DFT results

Y2Fe3Al (R-3m) by r²SCAN -> site magnetic moment (max.) 2.59 Bohr magnetons, magnetization 0.00 T, absolute value of the spin polarization at EF 0.00 %, E(lowest non-FM order) − E(FM) -82 meV per magnetic atom
GdV2O4 (Pnma, no. 62) by r²SCAN+rVV10 -> site magnetic moment (max.) 6.83 Bohr magnetons, magnetization 0.00 T, E(lowest non-FM order) − E(FM) -58 meV per magnetic atom